First-principles data

compound & space group & system & theory & remark & result \\
\hline
HfCrPt6 & P4/mmm & - & r²SCAN-L & - & volume 15.8 Å^3/atom \\
trigonal AgGaS2 & P3m1, trigonal & +3% [11-20] uniaxial strain, lateral dimensions fixed & SCAN+rVV10 & doubtful: the cells may differ in a second way, such as a distortion that only some of them made, so their differences needn't come from the stated change & me* 0.43 m0 \\
tetragonal Rb2CrCl2Br2 & I4/mmm, tetragonal & treated as non-magnetic & DFT-PBEsol & - & a-axis lattice constant 4.743 Å; lattice parameter c 16.74 Å; volumetric mass density 3.999 g/cm³; mean nearest-neighbor separation 2.701 Å \\
rhombohedral CdHg3S2Te2 & R3m, rhombohedral & - & Stillinger-Weber (force field) & - & compression modulus 51 GPa \\
trigonal Nb7W6O30 & P3, trigonal & - & DFT-PBEsol & - & minimum optical phonon frequency ω_min at the Γ point (imaginary modes negative) -141.1 cm-1 \\
orthorhombic Ta3Cr5 & Cmmm, orthorhombic & uniaxial [010] strain of +1.5% & DFT-r2SCAN & - & volume 13.9 Å^3/atom \\
hexagonal K2Ag & P6/mmm, hexagonal & - & SCAN+rVV10 & doubtful: it includes the strain energy of another functional's geometry & formation energy from the elements 0.23 eV per atom \\
tetragonal TiPdNi2Ge2 & P4mm, tetragonal & - & DFT-PBEsol & without LO-TO splitting & ω_max(Γ) 294 cm-1 \\
trigonal Sb6SeTe8 & P3m1, trigonal & - & r²SCAN+rVV10 & doubtful: the gap is so narrow that the bands may be inverted & me* 0.11 m0 \\
monoclinic Hf2Sn3Se10 & C2/m, monoclinic & - & r²SCAN+D3(BJ) & - & volume 26.1 Å^3/atom \\
Ta5Mo3N8 & Amm2 & - & DFT-HSE06 & - & volume 10.2 Å^3/atom \\
K2InGaTe4 & C2 & - & PET-MAD-S 1.6 (machine-learned potential) & - & Debye temperature ΘD from the average sound velocity 145.3 K \\
rhombohedral LuOF & R-3m, rhombohedral & - & DFT-PBEsol & - & arithmetic mean of the Voigt and Reuss shear moduli 68.61 GPa; Young's modulus E in the Hill approximation 179.2 GPa; C11 253.9 GPa; C12 114.4 GPa; C13 110.6 GPa \\
monoclinic V3Co7 & C2/m, monoclinic & - & DFT-r2SCAN & - & volume 10.7 Å^3/atom \\
cubic BaSrScFeO6 & F-43m, cubic & keeping the BaSrLaFeO6 lattice & TM & - & net magnetization 0.30 μB/atom \\
tetragonal BaSrPt & P4/nmm, tetragonal & - & DFT-PBEsol & doubtful & mean nearest-neighbor separation 3.088 Å; lattice parameter c 7.951 Å \\
Ba2RuMgN & P4/mmm & - & DFT-PBEsol & - & formation energy from the elements -0.22 eV per atom \\
FeGe2 & I4/mcm & +3% shear strain between [110] and [001] & DFT-PBEsol & - & mean nearest-neighbor separation 2.478 Å; min. Ge–1NN distance 2.483 Å; distance from Ge to its farthest first-shell neighbor 3.107 Å \\
orthorhombic Na2Bi2O2SSe & Cmm2, orthorhombic & P4mm ordered phase & DFT-r2SCAN & - & a-axis lattice constant 5.716 Å; unit-cell parameter b 5.717 Å; lattice parameter c 9.383 Å; volumetric mass density 6.574 g/cm³; mean nearest-neighbor separation 2.536 Å \\
monoclinic Y3In4Al2 & C2/m, monoclinic & - & DFT-PBEsol & - & DOS within ~0.2 eV of EF 0.367 states/eV per atom \\
TiMoN2 & P4/mmm & - & optB88-vdW & - & volume 10.0 Å^3/atom \\
trigonal Y3As2Bi & P-3m1, trigonal & - & DFT-HSE06 & doubtful: it includes the strain energy of another functional's geometry & formation energy from the elements -1.57 eV per atom \\
monoclinic NaBiW2Se8 & C2/m, monoclinic & - & sX-LDA & - & calculated bandgap 0.17 eV \\
monoclinic La4SnSbTe2 & P2/m, monoclinic & keeping the La4SnAsTe2 lattice & DFT-HSE06 & - & Debye temperature ΘD from the average sound velocity 233.7 K \\